zinc-blende GaAs (F-43m), gallium-site niobium (NbGa), q = +1, S = 1/2, n_def = 1 × 10²⁰ cm⁻³, no scattering by free electrons or holes
functional: HSE06 (partly with r²SCAN force constants) + T-matrix and Boltzmann transport
remark: the same calculation in r2SCAN missed its lab check on dopants that give free carriers; the defect's scattering is probably a little low; leaves out scattering by the defect's spin or reorientation; from a small supercell, whose images affect the defect strongly
reduction of the lattice thermal conductivity at 300 K: 41 %
added thermal resistivity at 300 K: 15 m K/kW

hydroxylated wurtzite ZnO(0001), with 5.6 bridging OH per nm², C atom (in C2H5OZn; bonded to 2 H, O and C) of the adsorbed product of the step O-ZnEt* + H2O2 → O-Zn(OEt)* + H2O (earlier: ZnEt2 binds at O-H and loses Et as C2H6), coverage 0.92 per nm²
functional: r²SCAN ΔSCF on r²SCAN+rVV10 geometries
remark: its lab check passed, but had no case like this; the slab has an unscreened polarization field; the slab's own field lowers the top's lines by roughly 0.2 eV against the substrate's; the product may have lower forms
core-level C 1s binding energy (from the vacuum level of the adsorbate-free surface, calibrated to one measured line): 289.32 eV

gas-phase reaction MoCl5 + Si(OH)(NH2)3 → Mo(OSi(NH2)3)Cl4 + HCl, second reactant: a molecular model of a silanol on nitride; surface modeled: silicon nitride
functional: PBE0-D3(BJ)//ωB97X-D3(BJ)
remark: not checked against measurements; the new group bends back onto the metal, which a surface may not allow
reaction enthalpy at 298 K: -86.9 kJ/mol

amorphous phase of In-Ga-Zn-O with 3:1:1 cation stoichiometry, In atom (bonded to 6 O; 3.45 Å from the defect) at an O vacancy (charge +2; the missing O was bonded to 3 In and 1 Zn; nearest metals In at 2.2 Å, In at 2.4 Å, Zn at 2.7 Å, In at 2.7 Å and Zn at 2.9 Å)
functional: LAK on r²SCAN geometries
remark: such values missed their lab check, which had only other elements; a learned potential made the glass
quadrupole coupling C_Q of ¹¹⁵In: -119 MHz

a-Ga-Zn-O (cation ratio Ga:Zn = 2:1), O atom (bonded to 3 Ga; 3.97 Å from the defect) at an O vacancy with one H 3.5 Å away (charge -1; as H on metal; the missing O was bonded to 2 Ga and 1 Zn; the metals nearest to the vacant site are Ga at 1.3 Å, Ga at 1.8 Å, Zn at 2.1 Å, Ga at 3.2 Å and Ga at 3.5 Å)
functional: HSE06 on r²SCAN geometries
remark: such values missed their lab check; a learned potential made the glass; metals trap two of the electrons
quadrupole coupling C_Q of ¹⁷O: 6.05 MHz

β-Si3N4(0001) (6.0 NH2/nm², 6.0 NH/nm²), N atom (in C6H18N3Zr; bonded to 2 C and Zr; one of 2 alike) of the adsorbed product of the step N-Zr(NEtMe)3* + NH3 → N-Zr(NH2)(NEtMe)2* + HNEtMe (earlier: Zr(NEtMe)4 binds at N-H and loses NEtMe as HNEtMe), coverage 0.67 × 10¹⁴ cm⁻²
functional: r²SCAN ΔSCF on r²SCAN+rVV10 geometries
remark: its lab check passed, but had no case like this; the product may have lower forms
core-level N 1s binding energy (from the vacuum level of the adsorbate-free surface, calibrated to one measured line): 401.05 eV
core-level N 1s binding-energy shift (relative to the substrate's own line): 0.63 eV
initial-state part of the N 1s shift (relative to the substrate's own line): 0.41 eV
final-state (screening) part of the N 1s shift (relative to the substrate's own line): 0.22 eV

aqueous-phase Si–H bond scission by H2O with NH3 assistance in the Si model cluster Si(SiH3)2F-H, 3 extra explicit H2O, [etchant] = 1 M, associative pathway
functional: r²SCAN-D4/SMD//B3LYP-D4
remark: this method missed its lab check
Gibbs energy barrier at 25 °C (largest rise from the reactants or any minimum reached first): 30.7 kJ/mol
log10 of the Eyring rate per bond in s⁻¹ (25 °C, 1 mol/L of etchant): 7.4

H diffusion into the Ru(10-11) surface, H coverage 1.5 × 10¹⁴ cm⁻², on-surface → subsurface (to 2.15 Å depth), lowest-energy site for each
functional: rev-vdW-DF2
remark: this method missed its lab check
overall barrier (without zero-point energy): 1.58 eV
zero-point correction to the barrier: 0.05 eV
rate prefactor (300 °C): 8e+12 s⁻¹

bare MgO(100), N atom (bonded to 2 C and Zr, and to Mg of the surface; N-C 1.46 Å, N-Zr 2.17 Å, N-surface Mg 2.29 Å; one of 2 alike) of intact adsorbed Zr(NMe2)4, coverage 0.71 per nm²
functional: HSE06 ΔSCF on r²SCAN+rVV10 geometries
remark: its lab check passed, but had no case like this
core-level N 1s binding energy (from the vacuum level of the adsorbate-free surface, calibrated to one measured line): 402.36 eV

gas-phase abstraction Si(CH3)3(N(CH3)2) + CF3 → Si(CH3)3(N(CH2)(CH3)) + CHF3
functional: ωB97X-D3(BJ)
activation entropy at 298 K and 1 bar (from separated reactants, doublet path): -162.2 J/(mol K)
zero-point contribution to the activation enthalpy (from separated reactants, doublet path): -9.2 kJ/mol

4H-SiC (P63mc), carbon-site fluorine neighboring silicon on the carbon site (FC–SiC), 4H polytype, charge 0, spin 1/2, on the quasi-cubic site of C and the quasi-cubic site of C, about C1 symmetry, nucleus: F with 1 Si at 1.62 Å, part of the defect, 2.19 Å from the atom with the most spin
functional: PBEsol on HSE06 geometries
remark: in a test radical the isotropic part was over 25% off the all-electron value
isotropic ¹⁹F hyperfine coupling a: 422 MHz
axial ¹⁹F hyperfine coupling b (A∥ = a + 2b): 39.7 MHz

bare Ir(111) surface, surface Ir atom (bonded to 9 Ir, and to N of the adsorbate; 0.2 Å above the adsorbate-free surface's top heavy atom; one of 2 alike) beside intact adsorbed Hf(NEtMe)4, coverage 0.63 × 10¹⁴ cm⁻²
functional: r²SCAN on r²SCAN+rVV10 geometries
Bader charge of Ir (ground state): 0.13 e
Bader charge of Ir (with the core hole, counting its charge): -0.03 e

the reaction Si3H8* → SiH3SiH2SiH2* + H* on Si-terminated MnP-type RhSi(011) (axes b < a < c) precovered with 4.4 PF3 per nm², 1.58 nm² cell
functional: harmonic transition-state theory on r²SCAN+rVV10//rev-vdW-DF2
remark: the same calculation in rev-vdW-DF2 missed its lab check on clean surfaces' barriers; it may split as it lands; the saddle has no imaginary mode on a rigid slab
log10 of the forward rate constant in s⁻¹ (200 °C): 11.9
log10 of the forward rate constant in s⁻¹ (300 °C): 11.7
log10 of the forward rate constant in s⁻¹ (400 °C): 11.6

a-Ga-Zn-O (cation ratio Ga:Zn = 1:2), Zn atom (bonded to 5 O; to 4 O without the defect; 2.75 Å from the defect) at interstitial H (charge +1; as a hydroxyl; nearest metals Zn at 2.4 Å, Zn at 2.5 Å, Ga at 2.6 Å, Zn at 2.7 Å and Ga at 3.4 Å)
functional: HSE06 on r²SCAN geometries
remark: such values missed their lab check; a learned potential made the glass; includes a lasting rearrangement of the glass
quadrupole coupling C_Q of ⁶⁷Zn: -7.0 MHz

clean copper (110) surface, ordered monolayer of the carboxylic acid C13H26O2 (R-COOH → RCOO* + ½ H2, R = dodecyl), 4.46 molecules/nm², 2 per cell
functional: r²SCAN+rVV10 on rev-vdW-DF2 geometries
remark: this kind of calculation missed its lab check; such changes were mostly too negative; a thicker slab binds a little more weakly
change in work function on coating: -0.44 eV

aqueous-phase [Bi(C6H4O2)2]−, distorted seesaw, singlet, ligand bound by 4 phenolic O; ligand, in any protonation state: catecholate
functional: B3LYP-D4/C-PCM with no outer waters
zero-point energy: 451.8 kJ/mol
coordination number of Bi: 4